[MACE-MPA-0 (machine-learned potential)] Mo3FeN4 (P2/m): volume = 9.6 Å³/atom
[PBEsol] Sn₂Si₃Ge₅ (I4̄m2): energy of formation = 0.06 eV/atom
[PBE] Ge₂SSe, nanosheet, strained +2% along both in-plane axes: electron affinity = 3.42 eV
[PBE+U] Pb₃ZrTi₂O₉ (lead zirconium titanium oxide) (Pm), (010) plane strained biaxially by +1.6%, remaining dimensions unchanged (remark: doubtful): hole mass (harmonic mean over directions) = 0.657 m_e
[SevenNet-0 (machine-learned potential)] Sr₂ZrRuO₆ (strontium zirconium ruthenium oxide) (I4/m), uniaxially strained by +2.4% along [100]: energy relative to the unstrained cell = 3.490 meV/atom, uniaxial stress, positive in tension = 3.494 GPa
[SevenNet-l3i5 (machine-learned potential)] MgZnO₂ (magnesium zinc oxide) (P3m1), uniaxially strained by -1% along [0001]: energy relative to the unstrained cell = 0.417 meV/atom, uniaxial stress, positive in tension = -1.064 GPa
[revPBE] Co2RuPtSi8 (Pmm2): density of states within about 0.4 eV of the Fermi level = 0.398 states/eV per atom
[PET-OMAD-S (machine-learned potential)] K4AsI (I4/mmm): energy of formation = -0.61 eV/atom
[PBE] FeRuTe₂Se₂ (P2/m) (remark: doubtful): volume = 20.2 Å³/atom
[PBEsol] NbMoO₄ (niobium molybdenum oxide), nanosheet, strained +3.6% along both in-plane axes: energy relative to the unstrained cell = 55.50 meV/atom, mean in-plane stress, positive in tension = 9.792 N/m
[PBEsol] fluorite PrO₂: net moment = 0.33 μB/atom
[LDA] PtCuAl₂ intermetallic (P4mm): computed band gap = 0.00 eV
[HSE06@PBE] Mg4HfSiO8 (C2/m), +2% uniaxial strain along [010]: computed band gap = 5.05 eV
[MACE-MPA-0 (machine-learned potential)] NdIr₃B₂ (neodymium iridium boride) (P6/mmm): volume = 13.9 Å³/atom
[mBJ] YSc₂N₃ (yttrium scandium nitride) (Immm): hole mass (harmonic mean over directions) = 0.406 m_e
[PBE] Sr2HfZrO6 (P4/mmm): volume = 14.4 Å³/atom
[rev-vdW-DF2] TiGe (titanium germanide) (R3̄m): energy of formation = 0.28 eV/atom
[PBEsol] InGaAlP₃ (indium gallium aluminum phosphide) (P3m1): volume = 21.9 Å³/atom
[r²SCAN] BiVSe₄ (bismuth vanadium selenide) (P6̄m2): net moment = 0.18 μB/atom
[PBE] ZrGeSi₂O₈ (P2/m): energy of formation = -2.44 eV/atom
[r²SCAN] Ba₂CaTi₃O₉ (barium calcium titanium oxide) (P3̄m1): density = 5.414 g/cm³, mean distance to the nearest neighbour = 2.133 Å, lattice constant a = 5.590 Å, lattice constant c = 6.826 Å, mean distance from the Ca site to its 12 nearest neighbours = 2.770 Å
[r²SCAN] TiWCN (P3̄m1), (0001) plane strained biaxially by +1.5%, remaining dimensions unchanged (remark: doubtful: it includes the strain energy of another functional's geometry): energy relative to the unstrained cell = -1.485 meV/atom
[vdW-DF-C09] NiBrI (R3m), under biaxial strain of +1.5% in the (0001) plane: net moment = 0.00 μB/atom
[PBEsol] Si₅C (I4̄m2): density of states within about 0.2 eV of the Fermi level = 0.066 states/eV per atom
[MACE-MPA-0 (machine-learned potential)] TiSiO₄ (I4₁md), under biaxial strain of +1.5% in the (100) plane: energy relative to the unstrained cell = 8.020 meV/atom, mean in-plane stress, positive in tension = 8.899 GPa
[PBEsol+D3(BJ)] CdMg2ZnS3Se (Cm), -1.2% biaxial strain in the (001) plane: volume = 22.2 Å³/atom
[LDA] AuCu2I3 (P3m1): mean electron mass = 0.12 m_e
[PW91] ZnBaOSe (Pm), under biaxial strain of -3% in the (001) plane: mean electron mass = 0.36 m_e
[MACE-MPA-0 (machine-learned potential)] NaScZr₂O₆ (sodium scandium zirconium oxide) (P4/mmm): lowest optical phonon at the zone centre (negative if imaginary) = -314.5 cm⁻¹
[HSEsol] CuAu-I ordered GaInAs₂: computed smallest direct gap = 0.278 eV; vs experiment: Ga0.5In0.5As (alloy, F-43m): band gap 0.72 eV (polycrystal, 300 K, direct, n = 5e16 to 2.5e18 cm-3, photoconductivity)
[spline MEAM (force field)] open-framework Si (Si24), under biaxial strain of +3% in the (100) plane: energy relative to the unstrained cell = 22.42 meV/atom, mean in-plane stress, positive in tension = 4.092 GPa
[MACE-MPA-0 (machine-learned potential)] Pt₃PdGe₂Si₂ (Pm): energy of formation = -0.56 eV/atom